Within PBE, HfMo₂Si₂ (#139) is found to have a ρλ along the c-axis of 8.646 10⁻¹⁶ Ω m².

1T-PdTe₂ was studied in rev-vdW-DF2 (remark: doubtful), where its ρλ along the c-axis equals 15.01 10⁻¹⁶ Ω m².